Relaxed structures from a DFT study of an O vacancy near the interface of Al2SiO5 on GaN(0001)

They can include metastable forms and reference structures, such as a clean host or a free molecule. Learned potentials proposed many of the starting structures, and made any amorphous part.

A periodic cell (Al30Ga75H4N75O75Si15, charge +2), relaxed in r2SCAN:
274
Lattice="11.4785 0 0 -0.4415 11.47 0 0.5053 -0.5656 23.5528" pbc="T T T"
N 11.227 4.736 -0.002
N 7.263 8.573 0.023
N 1.049 10.139 0.043
N 0.547 1.642 0.055
N 8.166 5.547 0.109
N 10.313 7.863 0.081
N 9.431 10.857 0.076
Ga 5.467 1.453 0.436
Ga 8.517 0.693 0.51
Ga 4.561 4.511 0.52
Ga 2.331 2.19 0.624
Ga 7.724 3.736 0.618
Ga 1.52 5.272 0.561
Ga 6.749 6.809 0.642
Ga 3.664 7.531 0.569
Ga 5.912 9.823 0.583
Ga 2.855 10.567 0.625
Ga 10.821 2.993 0.726
Ga 9.953 6.033 0.671
Ga 0.615 8.342 0.684
Ga 8.955 9.076 0.73
Ga -0.283 11.372 0.735
N 5.457 1.461 2.422
N 8.517 0.692 2.486
N 7.655 3.746 2.539
N 4.565 4.492 2.49
N 1.501 5.286 2.529
N 3.665 7.571 2.543
N 5.894 9.888 2.537
N 2.352 2.208 2.562
N 10.76 2.987 2.642
N 9.884 6.052 2.609
N 6.77 6.812 2.59
N 0.602 8.345 2.61
N 8.98 9.109 2.646
N 2.802 10.633 2.567
N -0.301 11.385 2.647
Ga 6.761 0.199 3.174
Ga 3.7 0.947 3.181
Ga 8.972 2.463 3.2
Ga 5.878 3.232 3.159
Ga 2.808 3.999 3.185
Ga 11.215 4.782 3.232
Ga 8.099 5.543 3.214
Ga 4.991 6.287 3.168
Ga 1.926 7.062 3.226
Ga 7.197 8.601 3.23
Ga 4.126 9.353 3.194
Ga 9.393 10.903 3.245
Ga 0.601 1.702 3.266
Ga 10.313 7.839 3.262
Ga 1.047 10.126 3.261
N 6.756 0.208 5.135
N 3.673 0.958 5.144
N 8.962 2.481 5.149
N 5.871 3.25 5.115
N 2.783 4.01 5.142
N 4.981 6.306 5.126
N 0.582 1.714 5.208
N 11.185 4.784 5.175
N 8.084 5.545 5.161
N 1.9 7.081 5.173
N 10.297 7.859 5.203
N 7.19 8.617 5.178
N 4.107 9.376 5.152
N 1.022 10.146 5.203
N 9.396 10.914 5.189
Ga 8.516 0.712 5.822
Ga 5.43 1.476 5.788
Ga 2.351 2.232 5.816
Ga 10.726 2.999 5.803
Ga 7.635 3.756 5.782
Ga 4.547 4.53 5.773
Ga 1.472 5.296 5.803
Ga 9.854 6.064 5.798
Ga 6.74 6.823 5.781
Ga 3.675 7.59 5.793
Ga 0.589 8.365 5.84
Ga 8.955 9.129 5.829
Ga 5.863 9.896 5.806
Ga 2.79 10.649 5.828
Ga 0.124 -0.067 5.853
N 5.41 1.492 7.74
N 7.625 3.763 7.738
N 4.526 4.544 7.726
N 9.847 6.08 7.742
N 6.726 6.836 7.731
N 3.664 7.605 7.741
N 11.575 -0.06 7.823
N 8.518 0.723 7.777
N 2.323 2.238 7.787
N 10.71 3.009 7.761
N 1.455 5.316 7.75
N 0.583 8.396 7.795
N 8.949 9.141 7.787
N 5.85 9.915 7.763
N 2.765 10.658 7.799
Ga 8.066 5.567 8.326
Ga 6.744 0.235 8.388
Ga 3.664 0.967 8.416
Ga 0.538 1.731 8.409
Ga 8.95 2.505 8.416
Ga 5.845 3.281 8.367
Ga 2.769 4.042 8.382
Ga 11.166 4.797 8.363
Ga 4.962 6.323 8.392
Ga 1.908 7.104 8.393
Ga 10.29 7.868 8.39
Ga 7.17 8.62 8.383
Ga 4.092 9.37 8.429
Ga 1.001 10.178 8.482
Ga 9.361 10.912 8.482
N 6.738 0.278 10.328
N 5.821 3.305 10.315
N 11.164 4.804 10.317
N 8.069 5.586 10.258
N 1.9 7.12 10.332
N 10.309 7.872 10.339
N 7.145 8.62 10.326
N 3.649 0.981 10.393
N 0.502 1.737 10.387
N 8.946 2.53 10.401
N 2.739 4.054 10.351
N 4.941 6.315 10.352
N 4.081 9.36 10.388
N 0.973 10.225 10.512
N 9.308 10.919 10.493
Ga 2.283 2.26 10.881
Ga 7.589 3.836 10.897
Ga 1.434 5.357 10.93
Ga 9.825 6.092 10.858
Ga 6.718 6.827 10.896
Ga 5.852 9.933 10.933
Ga 5.421 1.517 10.961
Ga 10.704 3.059 10.989
Ga 4.505 4.559 10.99
Ga 0.586 8.378 10.968
Ga 11.491 -0.005 11.107
Ga 8.441 0.778 11.093
Ga 3.651 7.582 11.103
Ga 8.904 9.064 11.054
Ga 2.811 10.654 11.074
H 8.946 8.691 12.536
O 7.503 3.891 12.748
O 9.765 5.748 12.712
O 6.813 6.467 12.691
O 5.981 10.387 12.661
O 5.463 1.855 12.838
O 2.218 2.176 12.764
O 1.149 5.569 12.814
O 0.958 8.279 12.821
O 11.103 3.234 12.908
O 4.168 4.209 12.861
O 3.552 7.177 12.893
O 3.24 10.581 12.862
O 11.093 0.474 13.019
O 8.349 1.19 13.046
Al 3.876 2.354 13.52
Al 11.133 4.918 13.452
Al 8.168 5.486 13.516
Al 0.619 1.903 13.576
Al 7.064 2.373 13.576
Al 2.062 6.832 13.71
Al 9.537 0.229 14.029
Si 6.43 10.141 14.149
O 8.113 10.181 14.105
Si 0.465 8.927 14.239
Al 6.313 7.095 14.283
Si 2.771 10.88 14.335
Si 4.222 4.839 14.375
O 1.194 10.39 14.409
O 10.402 9.003 14.482
O 3.393 1.007 14.643
O 8.088 7.058 14.656
O 5.947 8.703 14.693
O 8.756 4.449 14.828
O 5.475 5.674 14.857
Al 8.762 8.673 14.916
O 2.849 5.58 14.953
O 3.989 3.331 15.094
O 1.052 7.639 15.128
O 6.441 -0.245 15.245
O 11.245 5.207 15.248
O 0.834 1.885 15.312
O 6.78 2.637 15.255
O 10.004 0.629 15.703
O 3.429 10.243 15.724
Si 9.802 4.67 15.96
Al 3.218 1.971 16.243
Al 0.499 0.459 16.324
Al 11.496 6.728 16.482
O 8.54 9.253 16.497
Al 5.002 10.996 16.639
Si 6.225 2.383 16.717
O 10.177 3.234 16.657
Al 2.648 5.107 16.692
O 4.955 1.316 16.768
O 0.395 10.247 16.757
O 9.667 6.008 16.888
O 2.174 3.415 17.015
O 2.3 0.678 17.059
Al 9.399 1.512 17.194
O 1.47 6.206 17.347
Al 2.428 10.474 17.267
Al 0.437 2.987 17.419
O 7.506 1.686 17.568
O 5.6 3.588 17.594
O 3.891 6.029 17.624
O 10.958 7.926 17.634
O 6.735 6.478 17.802
O 11.281 1.265 17.864
Si 8.056 9.656 17.936
O 6.42 10.048 17.895
Si 0.235 9.242 18.026
O 1.904 8.914 18.093
O 4.006 10.566 18.12
Al 8.475 6.621 18.242
O 9.245 -0.307 18.345
Si 5.289 6.463 18.45
Al 2.575 7.247 18.438
O 11.452 3.997 18.773
O 8.332 8.332 18.849
O 4.616 7.929 18.9
O 9.283 2.463 19.014
Al 5.142 9.635 19.057
Al 5.066 3.655 19.248
O 8.971 5.182 19.208
O 11.215 10.128 19.248
Al 10.73 0.093 19.252
Si 9.97 3.961 19.415
Al 7.668 1.762 19.457
O 5.26 5.383 19.704
O 2.088 6.931 20.019
O 6.288 2.719 20.106
O 3.787 2.933 20.097
O 7.271 0.275 20.219
O 5.414 9.879 20.847
O 10.771 0.831 20.918
O 10.344 3.718 21.05
O 1.864 -0.379 21.279
O 8.194 2.285 21.298
O 9.407 7.251 21.299
O 6.32 7.511 21.281
O 8.087 9.76 21.315
O 1.293 2.593 21.354
O 2.248 4.788 21.392
O 2.968 9.015 21.355
Si 6.805 10.701 21.41
Al 2.948 3.22 21.519
Al 5.662 5.898 21.539
O 0.294 6.064 21.489
Si 2.405 6.403 21.503
O 4.047 6.702 21.546
O 0.255 8.667 21.473
Si 6.856 3.114 21.633
Al 0.486 4.285 21.649
O 6.934 4.687 21.558
Al 0.927 0.952 21.746
Al 9.825 2.13 21.714
Al 7.937 8.067 21.662
Al 4.623 8.434 21.665
Si 1.564 9.586 21.822
Si 10.88 7.339 21.876
H 4.084 0.282 22.513
H 8.649 5.038 22.642
H 9.939 10.208 22.61
N 7.226 -0.394 23.202
N 6.428 2.684 23.293
N 3.334 3.336 23.408
N 2.343 6.544 23.397
N 4.173 0.346 23.53
N 9.599 1.919 23.541
N 5.515 5.72 23.524
N 4.676 8.752 23.534

A periodic cell (Al30Ga75H4N75O75Si15), relaxed in r2SCAN:
274
Lattice="11.4785 0 0 -0.4415 11.47 0 0.5053 -0.5656 23.5528" pbc="T T T"
N 0.523 1.639 0.042
N 5.024 6.3 0.038
N 7.261 8.553 0.039
N 1.048 10.132 0.038
N 8.156 5.536 0.146
N 10.318 7.846 0.072
N 9.42 10.843 0.075
Ga 5.467 1.49 0.416
Ga 8.502 0.687 0.495
Ga 4.518 4.502 0.464
Ga 2.298 2.2 0.627
Ga 7.673 3.727 0.606
Ga 1.506 5.247 0.566
Ga 9.941 6.006 0.638
Ga 3.667 7.52 0.557
Ga 5.91 9.813 0.57
Ga 2.858 10.57 0.607
Ga 10.789 2.983 0.696
Ga 6.743 6.792 0.661
Ga 0.617 8.33 0.672
Ga 8.955 9.057 0.713
Ga -0.292 11.369 0.706
N 5.447 1.451 2.43
N 8.508 0.68 2.485
N 4.549 4.487 2.512
N 5.888 9.88 2.539
N 2.334 2.188 2.585
N 10.745 2.975 2.631
N 7.648 3.735 2.558
N 1.479 5.285 2.554
N 9.878 6.042 2.602
N 6.768 6.807 2.624
N 3.651 7.569 2.555
N 0.593 8.341 2.609
N 8.975 9.098 2.641
N 2.796 10.625 2.564
N -0.312 11.377 2.634
Ga 5.863 3.232 3.143
Ga 6.749 0.194 3.161
Ga 3.692 0.94 3.17
Ga 8.958 2.457 3.187
Ga 2.799 3.992 3.166
Ga 11.201 4.771 3.219
Ga 8.094 5.528 3.202
Ga 4.978 6.273 3.15
Ga 1.916 7.055 3.22
Ga 10.306 7.825 3.244
Ga 7.191 8.593 3.222
Ga 4.118 9.344 3.181
Ga 1.039 10.122 3.241
Ga 9.385 10.893 3.226
Ga 0.585 1.693 3.252
N 6.749 0.199 5.136
N 3.666 0.947 5.148
N 5.863 3.24 5.121
N 2.771 3.999 5.146
N 4.971 6.3 5.131
N 0.568 1.702 5.208
N 8.955 2.469 5.15
N 11.173 4.772 5.177
N 8.079 5.535 5.166
N 1.89 7.075 5.179
N 10.289 7.848 5.199
N 7.184 8.612 5.182
N 4.1 9.37 5.153
N 1.014 10.139 5.197
N 9.389 10.903 5.183
Ga 11.594 -0.077 5.84
Ga 8.508 0.701 5.809
Ga 5.423 1.469 5.778
Ga 2.341 2.222 5.801
Ga 10.715 2.988 5.794
Ga 7.626 3.745 5.769
Ga 4.537 4.521 5.758
Ga 1.462 5.285 5.788
Ga 9.845 6.053 5.787
Ga 6.731 6.812 5.766
Ga 3.668 7.581 5.782
Ga 0.58 8.357 5.827
Ga 8.949 9.119 5.816
Ga 5.855 9.889 5.797
Ga 2.782 10.64 5.816
N 5.404 1.482 7.738
N 7.619 3.751 7.737
N 4.519 4.534 7.723
N 1.447 5.306 7.745
N 9.84 6.071 7.74
N 6.72 6.825 7.728
N 3.657 7.596 7.74
N 11.567 -0.072 7.819
N 8.511 0.712 7.773
N 2.315 2.226 7.783
N 10.702 2.997 7.76
N 0.575 8.388 7.79
N 8.942 9.13 7.782
N 5.842 9.905 7.762
N 2.756 10.647 7.796
Ga 8.059 5.555 8.316
Ga 6.738 0.227 8.381
Ga 3.658 0.956 8.405
Ga 0.531 1.719 8.398
Ga 8.942 2.493 8.41
Ga 5.838 3.271 8.36
Ga 2.762 4.031 8.369
Ga 11.16 4.787 8.351
Ga 4.956 6.312 8.382
Ga 1.9 7.094 8.38
Ga 10.283 7.858 8.38
Ga 7.163 8.609 8.372
Ga 4.084 9.36 8.422
Ga 0.995 10.167 8.474
Ga 9.352 10.901 8.473
N 6.732 0.27 10.323
N 5.816 3.296 10.313
N 2.733 4.044 10.342
N 11.159 4.793 10.307
N 8.065 5.573 10.252
N 4.936 6.304 10.348
N 1.894 7.109 10.322
N 10.303 7.861 10.331
N 7.138 8.608 10.319
N 3.647 0.969 10.384
N 0.496 1.723 10.379
N 8.939 2.518 10.399
N 4.074 9.35 10.385
N 0.968 10.214 10.511
N 9.297 10.907 10.486
Ga 9.821 6.079 10.849
Ga 2.28 2.247 10.866
Ga 7.584 3.825 10.898
Ga 1.428 5.346 10.921
Ga 6.714 6.815 10.891
Ga 5.847 9.924 10.924
Ga 5.416 1.508 10.959
Ga 10.7 3.048 10.979
Ga 4.498 4.549 10.986
Ga 0.581 8.365 10.961
Ga 8.896 9.052 11.047
Ga 11.48 -0.019 11.1
Ga 8.433 0.767 11.098
Ga 3.644 7.571 11.094
Ga 2.807 10.646 11.076
H 8.94 8.671 12.527
O 5.995 10.381 12.648
O 2.22 2.152 12.744
O 9.769 5.732 12.701
O 6.824 6.459 12.685
O 5.458 1.851 12.834
O 7.502 3.884 12.75
O 1.149 5.552 12.804
O 0.948 8.255 12.807
O 11.106 3.219 12.892
O 4.158 4.202 12.853
O 3.541 7.173 12.882
O 3.26 10.592 12.859
O 11.072 0.457 13.001
O 8.338 1.189 13.046
Al 0.617 1.873 13.55
Al 3.867 2.339 13.522
Al 11.134 4.899 13.452
Al 8.178 5.474 13.517
Al 7.053 2.37 13.591
Al 2.06 6.812 13.71
Al 9.526 0.241 14.046
Si 6.439 10.134 14.138
O 8.123 10.176 14.087
Si 0.473 8.914 14.228
Al 6.322 7.082 14.281
Si 2.783 10.875 14.338
Si 4.216 4.827 14.373
O 1.215 10.363 14.381
O 10.409 8.985 14.469
O 3.397 1.001 14.648
O 8.097 7.049 14.647
O 5.954 8.693 14.669
O 8.788 4.439 14.822
O 5.475 5.662 14.834
O 2.845 5.572 14.945
Al 8.77 8.667 14.907
O 3.977 3.323 15.082
O 1.063 7.633 15.119
O 6.448 -0.254 15.231
O 11.26 5.211 15.234
O 0.84 1.828 15.259
O 6.767 2.649 15.261
O 9.967 0.665 15.713
O 3.441 10.243 15.726
Si 9.826 4.677 15.964
Al 3.237 1.979 16.265
Al 0.505 0.49 16.351
Al 11.503 6.739 16.49
O 8.528 9.269 16.471
Si 6.215 2.425 16.742
O 10.207 3.259 16.684
Al 2.646 5.114 16.704
O 0.386 10.269 16.736
Al 5.04 11.014 16.657
O 4.97 1.315 16.758
O 9.684 6.032 16.866
O 2.127 3.422 16.976
O 2.311 0.688 17.073
Al 9.372 1.524 17.229
Al 2.453 10.489 17.272
O 1.47 6.217 17.354
Al 0.43 3.022 17.508
O 3.898 6.088 17.549
O 7.502 1.721 17.578
O 5.529 3.62 17.566
O 10.963 7.957 17.613
O 6.75 6.528 17.724
O 11.29 1.291 17.882
Si 8.066 9.677 17.919
O 6.426 10.07 17.878
Si 0.238 9.271 18.015
O 1.907 8.937 18.081
O 4.024 10.581 18.123
Al 8.47 6.636 18.232
O 9.268 -0.298 18.313
Si 5.309 6.462 18.398
Al 2.613 7.271 18.438
O 11.453 4.033 18.836
O 8.344 8.352 18.823
O 4.62 7.94 18.857
O 9.277 2.48 19.035
Al 5.155 9.632 19.056
O 8.991 5.208 19.18
O 11.213 10.152 19.236
Al 10.719 0.117 19.279
Al 4.833 3.623 19.255
Al 7.626 1.834 19.526
Si 9.957 3.98 19.461
O 5.271 5.398 19.615
O 6.19 2.72 19.994
O 2.101 6.947 20.012
O 7.384 0.264 20.222
O 5.441 9.876 20.83
O 10.747 0.883 20.923
O 10.357 3.7 21.075
O 1.81 -0.392 21.278
O 8.041 2.398 21.297
O 1.46 2.589 21.286
O 9.422 7.244 21.292
O 6.285 7.453 21.296
O 2.999 9.053 21.349
O 8.08 9.693 21.336
Al 3.233 3.291 21.407
O 2.296 4.772 21.372
Si 6.835 10.684 21.406
O 7.173 4.806 21.521
Al 5.622 5.738 21.528
O 0.324 6.026 21.486
Si 2.409 6.383 21.493
O 0.284 8.63 21.46
Si 6.595 3.292 21.588
Al 0.565 4.215 21.625
O 4.04 6.692 21.555
Al 0.946 1.006 21.723
Al 9.678 2.151 21.697
O 4.948 3.916 21.65
Al 7.908 7.989 21.675
Al 4.652 8.394 21.657
Si 1.573 9.58 21.812
Si 10.898 7.303 21.862
H 4.065 0.303 22.525
H 9.922 10.193 22.608
H 8.525 4.999 22.674
N 7.222 -0.403 23.199
N 6.449 2.708 23.361
N 2.338 6.53 23.405
N 4.163 0.355 23.542
N 9.563 1.907 23.531
N 3.253 3.331 23.505
N 11.726 4.151 23.536
N 4.674 8.751 23.534

A periodic cell (Al30Ga75H4N75O75Si15, charge +2), relaxed in r2SCAN:
274
Lattice="11.4785 0 0 -0.4415 11.47 0 0.5053 -0.5656 23.5528" pbc="T T T"
N 3.588 0.849 0.021
N 2.711 3.89 0.036
N 8.078 5.463 0.045
N 10.283 7.751 0.021
N 7.246 8.52 0.035
N 0.985 10.049 0.028
N 0.483 1.584 0.053
N 9.381 10.788 0.083
Ga 8.442 0.606 0.535
Ga 5.388 1.419 0.466
Ga 4.519 4.44 0.533
Ga 3.629 7.435 0.525
Ga 7.584 3.658 0.564
Ga 1.423 5.225 0.579
Ga 9.88 5.924 0.596
Ga 6.701 6.749 0.61
Ga 0.588 8.239 0.629
Ga 5.85 9.744 0.562
Ga 2.798 10.487 0.603
Ga 2.254 2.13 0.677
Ga 10.719 2.924 0.672
Ga 8.948 8.992 0.714
Ga -0.331 11.303 0.72
N 8.464 0.623 2.503
N 5.399 1.399 2.457
N 7.597 3.691 2.521
N 4.515 4.448 2.516
N 1.424 5.245 2.549
N 3.615 7.502 2.519
N 5.844 9.827 2.526
N 2.293 2.147 2.606
N 10.697 2.93 2.61
N 9.826 5.986 2.556
N 6.722 6.757 2.57
N 0.558 8.279 2.574
N 8.949 9.045 2.634
N 2.751 10.568 2.56
N -0.348 11.328 2.64
Ga 6.705 0.137 3.176
Ga 3.645 0.882 3.187
Ga 8.911 2.415 3.177
Ga 5.829 3.182 3.156
Ga 2.75 3.956 3.173
Ga 11.146 4.723 3.215
Ga 8.048 5.48 3.181
Ga 4.946 6.236 3.161
Ga 1.878 7.011 3.219
Ga 10.274 7.765 3.229
Ga 7.158 8.545 3.203
Ga 4.075 9.288 3.172
Ga 0.997 10.062 3.24
Ga 9.351 10.841 3.237
Ga 0.534 1.649 3.257
N 6.713 0.164 5.141
N 8.918 2.439 5.14
N 5.829 3.211 5.122
N 2.737 3.974 5.145
N 8.046 5.506 5.144
N 4.941 6.272 5.128
N 4.066 9.332 5.147
N 3.627 0.912 5.154
N 0.533 1.672 5.208
N 11.136 4.743 5.17
N 1.861 7.047 5.178
N 10.261 7.812 5.186
N 7.154 8.579 5.165
N 0.979 10.102 5.198
N 9.359 10.87 5.189
Ga 11.564 -0.106 5.849
Ga 8.476 0.67 5.809
Ga 5.385 1.436 5.778
Ga 2.306 2.193 5.804
Ga 10.68 2.957 5.792
Ga 7.596 3.719 5.765
Ga 4.504 4.492 5.76
Ga 1.426 5.258 5.79
Ga 9.811 6.027 5.787
Ga 6.705 6.785 5.758
Ga 3.636 7.553 5.79
Ga 0.545 8.326 5.834
Ga 8.921 9.085 5.813
Ga 5.823 9.854 5.794
Ga 2.747 10.605 5.82
N 5.369 1.468 7.733
N 7.597 3.742 7.73
N 4.493 4.521 7.726
N 9.816 6.066 7.746
N 6.697 6.813 7.716
N 11.548 -0.081 7.834
N 8.485 0.695 7.775
N 2.293 2.215 7.784
N 10.683 2.981 7.755
N 1.419 5.294 7.752
N 3.632 7.58 7.758
N 0.546 8.376 7.808
N 8.922 9.115 7.786
N 5.815 9.891 7.764
N 2.732 10.632 7.804
Ga 5.816 3.251 8.346
Ga 11.128 4.769 8.347
Ga 8.034 5.548 8.312
Ga 6.705 0.223 8.377
Ga 3.629 0.946 8.42
Ga 0.518 1.714 8.415
Ga 8.924 2.481 8.397
Ga 2.735 4.016 8.371
Ga 4.947 6.294 8.37
Ga 1.868 7.082 8.382
Ga 10.257 7.851 8.405
Ga 7.14 8.596 8.364
Ga 4.06 9.356 8.423
Ga 0.975 10.161 8.49
Ga 9.332 10.89 8.477
N 8.044 5.586 10.249
N 6.689 0.29 10.319
N 5.805 3.289 10.296
N 11.129 4.789 10.304
N 7.118 8.608 10.306
N 3.618 0.967 10.401
N 0.504 1.741 10.4
N 8.931 2.522 10.38
N 2.715 4.051 10.352
N 4.944 6.292 10.358
N 1.872 7.114 10.351
N 10.287 7.876 10.389
N 4.055 9.348 10.415
N 0.963 10.227 10.536
N 9.287 10.911 10.506
Ga 2.288 2.258 10.933
Ga 7.576 3.827 10.861
Ga 1.388 5.337 10.911
Ga 9.801 6.076 10.851
Ga 6.719 6.827 10.917
Ga 5.841 9.937 10.904
Ga 5.366 1.523 11
Ga 10.685 3.042 10.993
Ga 4.491 4.519 10.954
Ga 3.643 7.551 10.987
Ga 0.573 8.396 10.993
Ga 11.476 0.006 11.11
Ga 8.403 0.775 11.067
Ga 8.86 9.069 11.061
Ga 2.8 10.661 11.13
H 8.733 8.689 12.558
O 6.102 10.399 12.61
O 7.496 3.919 12.71
O 9.72 5.73 12.7
O 6.847 6.55 12.743
O 5.372 2.004 12.838
O 2.274 2.309 12.814
O 1.016 5.653 12.774
O 11.097 3.235 12.922
O 4.183 4.396 12.889
O 3.508 6.989 12.889
O 1.098 8.412 12.866
O 3.324 10.616 12.908
O 11.137 0.531 12.996
O 8.336 1.243 12.986
Al 7.012 2.396 13.516
Al 11.067 4.907 13.465
Al 8.146 5.457 13.499
Al 0.687 1.94 13.587
Al 3.874 2.658 13.735
Al 1.828 6.922 13.709
Si 4.087 5.718 13.854
Al 9.578 0.373 13.988
Si 6.471 10.289 14.132
O 10.429 9.251 14.194
O 8.15 10.347 14.201
Si 0.505 9.103 14.277
Al 6.477 7.238 14.383
Si 2.925 10.995 14.397
O 1.348 10.474 14.519
O 3.519 1.113 14.7
O 8.234 7.115 14.669
O 6.09 8.847 14.723
Al 8.856 8.785 14.715
O 2.747 5.786 14.826
O 5.328 6.023 14.78
O 8.7 4.478 14.876
O 6.401 -0.027 15.098
O 6.723 2.708 15.149
O 0.889 7.721 15.136
O 11.158 5.24 15.243
O 0.968 1.853 15.293
O 3.667 3.495 15.379
O 10.017 0.792 15.633
O 3.627 10.342 15.767
Si 9.741 4.709 16.016
Al 0.588 0.478 16.333
Al 3.161 2.003 16.334
Al 2.85 4.893 16.451
Al 11.525 6.688 16.479
O 8.639 8.933 16.477
Al 5.606 -0.222 16.64
O -0.042 10.224 16.591
Si 6.361 2.573 16.68
O 10.184 3.33 16.795
O 5.033 1.571 16.869
O 9.616 6.06 16.94
O 2.334 0.522 17.066
Al 9.443 1.526 17.151
O 1.506 6.002 17.172
O 2.117 3.36 17.263
O 6.697 6.825 17.278
O 7.595 1.628 17.414
O 6.318 3.968 17.436
Al 8.375 7.317 17.45
Al 2.741 10.473 17.358
O 3.918 6.243 17.53
O 6.517 10.24 17.572
Al 0.418 3.084 17.655
O 11.07 7.874 17.69
Si 8.091 9.812 17.782
O 11.36 1.324 17.856
O 1.921 8.956 17.885
Si 0.225 9.315 17.894
O 9.35 -0.269 18.162
Si 5.377 6.769 18.219
O 4.218 10.791 18.201
Al 2.43 7.115 18.256
O 4.941 8.209 18.846
O 8.211 8.547 18.782
O 9.318 2.11 19.117
O 11.304 3.964 19.052
Al 6.755 4.315 19.12
Al 5.444 9.911 19.102
Al 10.775 0.16 19.218
O 8.531 4.595 19.188
O 11.3 10.204 19.158
Al 7.587 1.488 19.333
O 5.706 5.712 19.442
Si 9.782 3.687 19.542
O 6.346 2.657 19.656
O 7.102 -0.108 19.915
O 2.077 6.84 19.884
O 10.719 0.757 20.948
O 5.334 9.85 20.979
O 10.153 3.505 21.167
O 2.334 4.633 21.243
O 9.369 7.157 21.249
O 1.809 -0.475 21.295
O 7.799 1.842 21.288
O 1.454 2.46 21.27
O 6.661 4.387 21.284
O 4.65 2.483 21.375
Al 5.672 5.846 21.442
O 0.29 5.92 21.399
Si 2.404 6.276 21.371
O 4.047 6.586 21.386
O 6.317 7.481 21.364
O 0.209 8.553 21.416
O 2.888 8.855 21.351
O 8.062 9.748 21.353
Si 6.737 10.636 21.443
Si 6.284 2.785 21.457
Al 0.479 4.111 21.524
Al 4.578 8.347 21.616
Al 0.89 0.883 21.75
Al 9.505 1.91 21.706
Al 3.091 3.117 21.732
Al 7.937 8.034 21.681
Si 10.861 7.206 21.809
Si 1.505 9.481 21.804
H 4.028 0.283 22.554
H 8.558 4.916 22.576
H 9.884 10.158 22.615
N 7.154 -0.445 23.216
N 6.357 2.618 23.348
N 2.321 6.441 23.308
N 9.477 1.822 23.537
N 11.684 4.077 23.468
N 5.492 5.637 23.46
N 4.614 8.66 23.515
